Simulation summary

Formula; Symmetry; Method; V/N [Å^3/atom]
Ba3(O2)4; Pmma; r²SCAN; 18.0